With counterpoise-corrected MP2/CBS with CCSD(T) correction for pairs and strains, we obtain for (HF)2(HCl)2(H2S) a binding per molecule of 17.7 kJ/mol.